## BaAgInSe3 (P2_1/m)
r2SCAN+rVV10 results
electron density-of-states effective mass: 0.18 m₀
NC (300 K): 1.9e+18 cm⁻³
energy offset of the second conduction band from the first: 0.38 eV
hole effective mass mh*: 0.90 m₀
valence band DOS mass: 1.6 m₀
effective density of states in the valence band at 300 K: 5.2e+19 cm⁻³

## Sr2LaTa3O11 (Immm)
DFT-r2SCAN results
44 component of the elastic stiffness tensor in Voigt notation: 37.3 GPa
55 component of the elastic stiffness tensor in Voigt notation: 68.4 GPa
66 component of the elastic stiffness tensor in Voigt notation: 106 GPa

## Sc2Mg2Ag2AuZn (P-4m2)
DFT-r2SCAN results
Im ε_inter at ħω = 0.5 eV: 87
Im ε_inter at ħω = 0.75 eV: 49
Im ε_inter at ħω = 1 eV: 27
Im ε_inter at ħω = 1.25 eV: 18
Im ε_inter at ħω = 1.5 eV: 9.8
Im ε_inter at ħω = 2 eV: 7.9

## Fr(O2)4 (Immm)
DFT-r2SCAN results
mean Bader charge on francium atoms: 0.97 e
mean Bader charge on oxygen atoms: -0.12 e

## ZrPdPt2 (P4/mmm)
DFT-r2SCAN results
Im ε_inter at ħω = 3 eV: 28
Im ε_inter at ħω = 5 eV: 9.4

## BaSrCuTe3 (Cmcm)
r2SCAN+rVV10 results
ħω_p (intraband, unscreened): 1.71 eV
lowest unscreened intraband plasma energy over electric-field directions: 0.91 eV
energy of the lowest-lying plasmon: 12.43 eV
solar absorptance αs (opaque): 73 %
daylight transmittance of a 10 nm film: 88 %
hyperbolic bandwidth: 0.00 eV

## CrPd5 (P-62m)
DFT-r2SCAN results
average Bader volume of Cr: 10.8 Å^3
average Bader volume of Pd: 15.7 Å^3

## spinel CoCr2O4 (Fd-3m)
r2SCAN+U results
cobalt 3d occupation number per atom: 7.2
Co 3d-band center vs. VBM (occupied states): -2.83 eV
chromium 3d occupation number per atom: 4.1
Cr 3d-band center vs. VBM (occupied states): -2.20 eV
oxygen 2p occupation number per atom: 5.1
O 2p-band center vs. VBM (occupied states): -3.85 eV